Simulation summary

- bare Ru(0001) surface, Ru atom (in O2Ru; bonded to 2 O, and to 2 Ru of the surface) of reacted RuO4 (split into O2Ru (on Ru) and 2 × O (on Ru)), coverage 0.99 per nm²: r2SCAN ΔSCF on r2SCAN+rVV10 geometries (remark: its lab check passed, but had no case like this; other products may be lower; less sure for a transition metal in a compound) core-level Ru 3d5/2 binding energy (from the Fermi level, calibrated to one measured line) 281.15 eV, core-level Ru 3d5/2 binding-energy shift (relative to the substrate's own line) 1.16 eV, initial-state part of the Ru 3d5/2 shift (relative to the substrate's own line) 0.99 eV, final-state (screening) part of the Ru 3d5/2 shift (relative to the substrate's own line) 0.17 eV